According to r2SCAN ΔSCF on r2SCAN+rVV10 geometries, a Hf atom (bonded to 4 F, and to 2 O of the surface) of intact adsorbed HfF4 on (-111)-oriented monoclinic HfO2 after surface hydroxylation (2.3 × 10¹⁴ terminal and 2.3 × 10¹⁴ bridging OH groups/cm²) (adsorption density 0.76 nm⁻²) (remark: its lab check passed, but had no case like this; less sure for a transition metal in a compound) has a Hf 4f7/2 binding energy shift relative to the substrate peak of 0.99 eV, an initial-state contribution to the Hf 4f7/2 core-level shift relative to the substrate peak of 0.08 eV and a core-hole screening contribution to the Hf 4f7/2 BE shift relative to the substrate signal of 0.91 eV.